Calculated properties

According to HSE06 on r2SCAN geometries, an O atom (bonded to 1 In, 1 Ga and 1 Zn; 2.76 Å from the defect) at an O vacancy (charge +2; the missing O was bonded to 1 In, 1 Ga and 1 Zn; nearest metals Ga at 1.9 Å, Zn at 2.0 Å, In at 2.6 Å, Ga at 3.3 Å and Ga at 3.3 Å) in amorphous multicomponent oxide with In, Ga and Zn cations in a mole ratio of 2:1:2 (remark: such values missed their lab check; a learned potential made the glass; includes a lasting rearrangement of the glass) has a quadrupole coupling C_Q of ¹⁷O of 5.27 MHz. According to HSE06 on r2SCAN geometries, an O atom (bonded to 4 Zn; 3.10 Å from the defect) at an O vacancy (charge 0; the missing O was bonded to 4 Zn; nearest metals Zn at 1.4 Å, Zn at 1.6 Å, Zn at 1.7 Å, Zn at 2.3 Å and Zn at 3.1 Å) in In-Zn-O in the amorphous phase (In:Zn at. ratio 1:2) (remark: such values missed their lab check; a learned potential made the glass) has a quadrupole coupling C_Q of ¹⁷O of -1.65 MHz. According to LAK on r2SCAN geometries, an O atom (bonded to 3 Ga; 2.84 Å from the defect) at an O vacancy holding one H (charge -1; as H on metal; the missing O was bonded to 1 In, 2 Ga and 1 Zn; nearest metals Ga at 1.7 Å, Zn at 2.1 Å, In at 2.3 Å, Ga at 2.6 Å and Ga at 3.4 Å) in amorphous multicomponent oxide with In, Ga and Zn cations in a mole ratio of 1:4:1 (remark: such values missed their lab check; a learned potential made the glass; metals trap two of the electrons, and in HSE06 such forms are almost never as stable as charge +1; includes a lasting rearrangement of the glass) has a quadrupole coupling C_Q of ¹⁷O of 5.19 MHz. At the r2SCAN level, an O atom (bonded to 2 In and 2 Ga; 3.45 Å from the defect) at an O vacancy holding two H (charge 0; as two H on metals; the missing O was bonded to 3 Ga; nearest metals Ga at 1.9 Å, Ga at 2.3 Å, Ga at 2.7 Å, Ga at 3.0 Å and Ga at 3.3 Å) in In-Ga-O in the amorphous phase (In:Ga at. ratio 1:2) (remark: such values missed their lab check; a learned potential made the glass; includes a lasting rearrangement of the glass) shows a quadrupole coupling C_Q of ¹⁷O of 2.53 MHz and a field-gradient asymmetry η of 0.87. At the HSE06 on r2SCAN geometries level, an O atom (bonded to 3 Ga; to 3 Ga and 1 Zn without the defect; 2.78 Å from the defect) at an O vacancy (charge 0; the missing O was bonded to 3 Ga and 1 Zn; nearest metals Ga at 1.6 Å, Ga at 1.8 Å, Ga at 2.1 Å, Zn at 2.7 Å and Ga at 3.5 Å) in amorphous Ga-Zn oxide (Ga:Zn = 5:1) (remark: such values missed their lab check; a learned potential made the glass) shows a quadrupole coupling C_Q of ¹⁷O of 3.87 MHz. According to LAK on r2SCAN geometries, an O atom (bonded to 4 In at 2.11 to 2.28 Å) in amorphous In-Ga-Zn oxide (In:Ga:Zn = 5:1:3) (defect-free, quenched sample 5) (remark: such values missed their lab check; a learned potential made the glass) has a quadrupole coupling C_Q of ¹⁷O of 1.86 MHz. At the HSE06 on r2SCAN geometries level, an O atom (bonded to 1 Ga and 3 Zn; to 1 Ga and 2 Zn without the defect; 3.80 Å from the defect) at interstitial H (charge +1; as a hydroxyl; nearest metals Zn at 2.4 Å, Zn at 2.5 Å, Zn at 2.5 Å, Zn at 2.6 Å and Zn at 2.6 Å) in Ga-Zn-O in the amorphous phase (Ga:Zn at. ratio 1:5) (remark: such values missed their lab check; a learned potential made the glass) shows a quadrupole coupling C_Q of ¹⁷O of 4.00 MHz. According to LAK on r2SCAN geometries, an O atom (bonded to 3 In; 3.10 Å from the defect) at an O vacancy with one H 2.1 Å away (charge -1; as H on metal; the missing O was bonded to 3 In; the metals nearest to the vacant site are In at 1.6 Å, In at 1.8 Å, In at 2.1 Å, In at 3.6 Å and In at 3.8 Å) in amorphous In2O3 (remark: such values missed their lab check; a learned potential made the glass; it may ionize in a larger cell; metals trap two of the electrons, and in HSE06 such forms are almost never as stable as charge +1) has a quadrupole coupling C_Q of ¹⁷O of 4.48 MHz. According to LAK on r2SCAN geometries, an O atom (bonded to 2 In and 1 Zn; 2.85 Å from the defect) at an O vacancy (charge +2; the missing O was bonded to 4 In; nearest metals In at 2.0 Å, In at 2.5 Å, In at 2.9 Å, In at 3.0 Å and Zn at 3.2 Å) in In-Zn-O in the amorphous phase (In:Zn at. ratio 5:1) (remark: such values missed their lab check; a learned potential made the glass; includes a lasting rearrangement of the glass) has a quadrupole coupling C_Q of ¹⁷O of 4.54 MHz. At the HSE06 on r2SCAN geometries level, an O atom (bonded to 1 Ga and 3 Zn; to 1 Ga and 2 Zn without the defect; 2.63 Å from the defect) at interstitial H (charge -1; as H on metal; nearest metals Zn at 1.6 Å, Zn at 1.7 Å, Ga at 3.0 Å, Ga at 3.1 Å and Zn at 3.6 Å) in amorphous multicomponent oxide with In, Ga and Zn cations in a mole ratio of 1:1:4 (remark: such values missed their lab check; a learned potential made the glass; usually not the lowest form at this charge) shows a quadrupole coupling C_Q of ¹⁷O of -2.73 MHz. At the LAK on r2SCAN geometries level, an O atom (bonded to 2 In, 1 Ga and 1 Zn; 2.80 Å from the defect) at an O vacancy holding one H (charge -1; as H on metal; the missing O was bonded to 3 In; nearest metals In at 1.7 Å, In at 1.8 Å, In at 2.2 Å, Zn at 3.1 Å and In at 3.2 Å) in amorphous InGaZnO4 (a-InGaZnO4) (remark: such values missed their lab check; a learned potential made the glass; it may ionize in a larger cell; metals trap two of the electrons, and in HSE06 such forms are almost never as stable as charge +1) shows a quadrupole coupling C_Q of ¹⁷O of -1.87 MHz. At the HSE06 on r2SCAN geometries level, an O atom (bonded to 2 Ga and 1 Zn; 3.32 Å from the defect) at interstitial H (charge +1; as a hydroxyl; nearest metals Zn at 2.4 Å, In at 2.5 Å, Zn at 2.5 Å, Ga at 2.6 Å and Zn at 2.7 Å) in amorphous multicomponent oxide with In, Ga and Zn cations in a mole ratio of 3:2:1 (remark: such values missed their lab check; a learned potential made the glass) shows a quadrupole coupling C_Q of ¹⁷O of 6.03 MHz. At the LAK on r2SCAN geometries level, an O atom (bonded to 1 In and 2 Ga; 2.09 Å from the defect) at interstitial H (charge -1; as a hydroxyl; nearest metals Ga at 2.5 Å, Ga at 2.6 Å, Ga at 2.8 Å, Ga at 3.0 Å and Ga at 3.2 Å) in In-Ga-O in the amorphous phase (In:Ga at. ratio 1:5) (remark: such values missed their lab check; a learned potential made the glass; metals trap two of the electrons, and in HSE06 such forms are almost never as stable as charge +1; includes a lasting rearrangement of the glass) shows a quadrupole coupling C_Q of ¹⁷O of 3.65 MHz. At the LAK on r2SCAN geometries level, an O atom (of a hydroxyl; neighbours Zn at 1.91 Å (which has 4 O), Zn at 1.96 Å (4 O); H at 0.984 Å; 0.98 Å from the defect) at interstitial H (charge +1; as a hydroxyl; nearest metals Zn at 2.3 Å, Zn at 2.4 Å, Ga at 2.5 Å, Zn at 2.8 Å and Zn at 3.0 Å) in Ga-Zn-O in the amorphous phase (Ga:Zn at. ratio 1:2) (remark: such values missed their lab check; a learned potential made the glass) shows a quadrupole coupling C_Q of ¹⁷O of 6.61 MHz and a field-gradient asymmetry η of 0.47. At the r2SCAN with semicore states level, an O atom (bonded to 1 In and 2 Ga at 1.83 to 2.24 Å) (the lower in coupling of 2 such) in In-Ga-O in the amorphous phase (In:Ga at. ratio 1:1) (defect-free, quenched sample 7) (remark: such values missed their lab check; a learned potential made the glass) shows a quadrupole coupling C_Q of ¹⁷O of 3.74 MHz. At the r2SCAN with semicore states level, an O atom (bonded to 3 In at 2.09 to 2.15 Å) in In-Ga-O in the amorphous phase (In:Ga at. ratio 2:1) (defect-free, quenched sample 6) (remark: such values missed their lab check; a learned potential made the glass) shows a quadrupole coupling C_Q of ¹⁷O of 4.41 MHz.